DFT results

compound  symmetry  functional  shear modulus [GPa]  Young's modulus [GPa]  Poisson ratio  density [g/cm³]  hydrostatic bulk modulus [GPa]  universal anisotropy index  lab value
Mg2Se3O8  C2/c  r²SCAN  28.5  69.8  0.22  3.66  42.0  0.71  -
Ba3CaSn3  #63  r²SCAN  19.0  46.8  0.23  4.86  28.8  0.24  -
CdAlAsSe  #160  r2SCAN+rVV10  27.8  72.9  0.31  4.85  64.7  0.76  -
Ba3Sr4In4  Immm  r²SCAN  7.9  21.1  0.33  4.34  19.9  3.0  -
BaTi8O16  I-4  r2SCAN+U  38.5  106  0.37  4.20  139  12  -
NiSeO4  #31  r2SCAN+U  50.3  127  0.26  4.89  87.9  0.03  NiSeO4 (NiSO4 type, Cmcm): density 4.808 g/cm³ (298 K, X-ray density, X-ray powder diffraction)
La8Rh3Ir2  #12  r²SCAN  16.1  42.0  0.31  7.29  34.2  0.34  -
YZnSn2  P4/nmm  r²SCAN  34.6  88.6  0.28  7.00  66.1  0.31  -
SrPd4Ga8  I4/mmm  r²SCAN  46.1  120  0.30  8.19  102  0.12  -
YScMg  #107  r²SCAN  24.5  62.6  0.28  3.25  46.3  4.3  -
BaRuIrGe2  I-4m2  r²SCAN  53.1  129  0.21  9.09  66.0  1.0  -
BaSr2RhIn  #123  r²SCAN  16.3  41.5  0.27  4.91  30.1  1.3  -
CrTiO3  P1  r2SCAN+U  96.7  252  0.30  4.79  214  0.16  -
PdS2O6F2  #147  r2SCAN+rVV10  15.3  37.6  0.23  3.40  23.1  1.3  -
AgCrOF4  P-1  r2SCAN+U  29.0  74.8  0.29  4.67  49.0  8.6  -
Ca5ZnGa4  #123  r²SCAN  27.2  66.8  0.23  3.72  41.0  1.9  -
BiAs  #160  r2SCAN+rVV10  26.1  65.8  0.26  8.46  41.1  2.6  -
Bi(HSeO3)(SeO3)  Cmc21  r2SCAN+rVV10  7.5  19.0  0.27  4.69  11.6  14  -
Cs3TeO4F  #215  r2SCAN+rVV10  10.0  26.8  0.33  4.42  26.9  0.32  -
BaMn2Ti2O7  #44  r2SCAN+U  39.5  106  0.33  4.70  94.6  1.9  -
WPd4Ag  Pmmm  r²SCAN  74.5  198  0.33  13  190  0.88  -
Tl3BO3  P63/m  r²SCAN  12.7  32.7  0.29  7.94  25.7  0.77  -
Sc4SiTeSe2  P2/m  r²SCAN  49.7  123  0.24  4.70  78.0  0.46  -
Ba3Ga2NbO9  #164  r²SCAN  83.1  213  0.28  6.69  160  0.25  -
HfZr4C4  #87  r²SCAN  141  340  0.20  7.54  191  0.03  -
Zr2RhCu  P21/m  r²SCAN  39.6  109  0.37  8.10  140  1.8  -
RhPtB  #31  r²SCAN  68.8  189  0.37  13.7  252  0.60  -
La4IrAsSe2  #10  r2SCAN+rVV10  29.2  76.7  0.32  7.15  68.8  1.0  -
La2MgIn  P4/mmm  r²SCAN  21.1  54.2  0.29  5.54  42.5  3.7  -
SrNiAl4Si2  #123  r²SCAN  62.1  152  0.22  3.65  91.5  0.04  -
Nb3C2As  P63/mmc  r²SCAN  114  292  0.28  7.86  217  1.1  -
RhCuGe  #129  r²SCAN  61.4  166  0.35  9.85  186  1.2  -